Calculated properties

Calculations on Ce1 Mg8 Ni1 in Immm with r2SCAN yield an E_form of 0.0 eV/atom.

With HSE06, we obtain for Ra2MgTeO6 in P63mc a computed energy band gap of 4.4 eV.